Computed values

According to PBEsol, KNbTe2 (P6_3/mmc) has an elastic Debye temperature of 251.1 K.